O₈P₂RbRh (#12) by r²SCAN -> net magnetic moment μ 0.00 μB/atom
GeMgO₈P₂ (#12) by r²SCAN -> bulk/shear modulus ratio 1.28, longitudinal speed of sound 7.36 km/s, transverse sound velocity 4.55 km/s, mean acoustic wave velocity 5.02 km/s, Debye temperature T_D 683 K, theoretical minimum κ_L 1.9 W m⁻¹ K⁻¹
LaO₉V₃ (#20) by r2SCAN with spin–orbit coupling -> energy separation of the spin-split valence bands 0.00 meV, CB spin splitting 25 meV
Ca2AgOsO6 (R3) by r²SCAN -> electronic DOS at the Fermi energy 0.40 per eV per atom
Ir₂RhSc₃Sn₃ (#189) by r²SCAN -> ρ × λ (worst axis) 26.2 ×10⁻¹⁶ Ω m²
Ni₃Rh₂ (#71) by r²SCAN -> mean Bader charge on nickel atoms 0.15 e, mean Bader charge on rhodium atoms -0.23 e
AsF₈I (#15) by r2SCAN+rVV10 -> per-atom electron population of the occupied As(4s) states 0.6, centroid of the occupied As 4s PDOS (E_VBM = 0) -10.46 eV, per-atom electron population of the occupied As(4p) states 0.9, centroid of the occupied As 4p PDOS (E_VBM = 0) -6.66 eV, per-atom electron population of the occupied I(5p) states 3.0, centroid of the occupied I 5p PDOS (E_VBM = 0) -2.95 eV
CoC₄N₂H₄Cl₂ (#65) by r2SCAN+rVV10 -> abs(C_Q) for H 0.199 MHz, max. NQR freq. (H) 0.153 MHz, V_zz at the Cl nucleus -7.78 ×10²¹ V/m², Cl-site field-gradient asymmetry parameter 0.13, abs(C_Q) for Cl 15.4 MHz, max. NQR freq. (Cl) 7.71 MHz